Formula & Space group & System & Functional & Result \\
\hline
Co₄GeMn₃ & I4/mmm & - & GGA-PBEsol & net spin moment 1.62 μB/atom \\
TiV & Cmmm & using the TiNb cell parameters & r2SCAN-L & DOS near E_F (about ±0.2 eV) 1.282 states/eV per atom; mean magnitude of the group velocity on the Fermi surface 2.578 10⁵ m/s; spin polarization around the Fermi energy -42.78 %; highest spin magnetic moment among all atomic sites 1.905 μ_B \\